Computed values

Formula & Symmetry & Functional & Result \\
\hline
Sc6CS2 & P21/c & r2SCAN & mean Bader charge (C) -2.37 e; mean Bader charge (S) -1.85 e \\
MgAuZn2 & I-4m2 & r2SCAN & mean Bader charge (Mg) 1.61 e; mean Bader charge (Au) -1.49 e; mean Bader charge (Zn) -0.06 e \\
Ti$_5$ZnSn$_3$ & P6$_3$/mcm & r2SCAN & mean Bader charge (Ti) 1.09 e; mean Bader charge (Zn) -0.93 e; mean Bader charge (Sn) -1.50 e \\
Tl6In3Br14 & P3 & r²SCAN+rVV10 & mean Bader charge (Tl) 0.70 e; mean Bader charge (In) 1.34 e; mean Bader charge (Br) -0.58 e \\
Pt$_8$ZnAl$_2$ & C2/m & r2SCAN & mean Bader charge (Pt) -0.65 e; mean Bader charge (Zn) 0.74 e; mean Bader charge (Al) 2.24 e \\
MgAg$_3$Sn$_2$ & Cmcm & r2SCAN & mean Bader charge (Mg) 1.52 e; mean Bader charge (Ag) -0.54 e; mean Bader charge (Sn) 0.04 e \\
SrMn$_3$P$_2$ & C2/m & r2SCAN & mean Bader charge (Sr) 1.41 e; mean Bader charge (Mn) 0.53 e; mean Bader charge (P) -1.49 e \\
K$_3$Al$_2$(PO$_4$)$_3$ & Pna2$_1$ & r2SCAN & mean Bader charge (K) 0.89 e; mean Bader charge (Al) 2.59 e; mean Bader charge (P) 3.89 e; mean Bader charge (O) -1.63 e \\
CaNiPt & Imma & r2SCAN & mean Bader charge (Ca) 1.34 e; mean Bader charge (Ni) -0.24 e; mean Bader charge (Pt) -1.11 e \\
ScZnGaSi & Pmmm & r2SCAN & mean Bader charge (Sc) 1.41 e; mean Bader charge (Zn) -0.16 e; mean Bader charge (Ga) -0.37 e; mean Bader charge (Si) -0.89 e \\
Ag$_2$Au$_9$Ge & P4/mmm & r2SCAN & mean Bader charge (Ag) 0.30 e; mean Bader charge (Au) -0.12 e; mean Bader charge (Ge) 0.48 e \\
RbV(HPO$_3$)$_2$ & Cmc2$_1$ & r²SCAN+U & mean Bader charge (Rb) 0.90 e; mean Bader charge (V) 2.08 e; mean Bader charge (H) -0.59 e; mean Bader charge (P) 3.68 e; mean Bader charge (O) -1.53 e \\
Ba3CeNp2O9 & P-3m1 & r²SCAN+U & mean Bader charge (Ba) 1.60 e; mean Bader charge (Ce) 2.34 e; mean Bader charge (Np) 2.46 e; mean Bader charge (O) -1.34 e \\
Hf$_2$ZrTi$_3$N$_6$ & C2/m & r2SCAN & mean Bader charge (Hf) 2.11 e; mean Bader charge (Zr) 1.97 e; mean Bader charge (Ti) 1.79 e; mean Bader charge (N) -1.92 e \\
K$_2$Sr$_3$I$_8$ & C2/m & r²SCAN+rVV10 & mean Bader charge (K) 0.85 e; mean Bader charge (Sr) 1.54 e; mean Bader charge (I) -0.79 e \\
HoTeI & Pmmn & r²SCAN+rVV10 & mean Bader charge (Ho) 1.82 e; mean Bader charge (Te) -1.18 e; mean Bader charge (I) -0.64 e \\
Y4Ru3Au & P4/mmm & r2SCAN & mean Bader charge (Y) 1.55 e; mean Bader charge (Ru) -1.60 e; mean Bader charge (Au) -1.42 e \\
Mg$_{14}$CrCu & P$\bar{6}$m2 & r2SCAN & mean Bader charge (Cr) -4.02 e; mean Bader charge (Cu) -2.68 e \\
MgTaPd$_2$ & P4/mmm & r2SCAN & mean Bader charge (Mg) 1.56 e; mean Bader charge (Ta) 1.04 e; mean Bader charge (Pd) -1.30 e \\
PtTeS & P3m1 & r²SCAN+rVV10 & mean Bader charge (Pt) -0.06 e; mean Bader charge (Te) 0.53 e; mean Bader charge (S) -0.47 e \\
Y$_5$Ni$_2$Cu & I4/mcm & r2SCAN & mean Bader charge (Y) 1.25 e; mean Bader charge (Ni) -2.05 e; mean Bader charge (Cu) -2.13 e \\
Ti$_2$MnIr$_2$AgGa$_2$ & P$\bar{4}$m2 & r2SCAN & mean Bader charge (Ti) 1.43 e; mean Bader charge (Mn) 0.33 e; mean Bader charge (Ir) -1.70 e; mean Bader charge (Ag) -0.31 e; mean Bader charge (Ga) 0.26 e \\
Ni$_2$Au$_2$In & P4/mbm & r2SCAN & mean Bader charge (Ni) 0.09 e; mean Bader charge (Au) -0.46 e; mean Bader charge (In) 0.73 e \\
Sr$_2$MnIr$_4$Ge$_3$ & P$\bar{4}$m2 & r2SCAN & mean Bader charge (Sr) 1.40 e; mean Bader charge (Mn) 0.77 e; mean Bader charge (Ir) -1.09 e; mean Bader charge (Ge) 0.27 e \\
Ba5RhAu2 & C2/c & r2SCAN & mean Bader charge (Ba) 0.99 e; mean Bader charge (Rh) -1.73 e; mean Bader charge (Au) -1.60 e \\
LaBi3 & Pm-3m & r²SCAN+rVV10 & mean Bader charge (La) 1.45 e; mean Bader charge (Bi) -0.48 e \\
Sr$_2$Mg$_4$Ga$_3$Al & P$\bar{4}$m2 & r2SCAN & mean Bader charge (Sr) 1.33 e; mean Bader charge (Mg) 1.33 e; mean Bader charge (Ga) -2.23 e; mean Bader charge (Al) -1.27 e \\
Rh3Se2 & C2/c & r2SCAN & mean Bader charge (Rh) 0.08 e; mean Bader charge (Se) -0.12 e \\
Dy$_2$Al$_3$Ge$_4$ & Cmce & r2SCAN & mean Bader charge (Dy) 1.53 e; mean Bader charge (Al) 1.50 e; mean Bader charge (Ge) -1.89 e \\
VWMo2 & P4/mmm & r2SCAN & mean Bader charge (V) 0.70 e; mean Bader charge (W) -0.14 e; mean Bader charge (Mo) -0.28 e \\
α-technetium trichloride & - & r²SCAN+rVV10 & mean Bader charge (Tc) 1.25 e; mean Bader charge (Cl) -0.42 e \\
CaLa$_3$Pd$_{12}$ & P4/mmm & r2SCAN & mean Bader charge (Ca) 1.34 e; mean Bader charge (La) 1.47 e; mean Bader charge (Pd) -0.48 e \\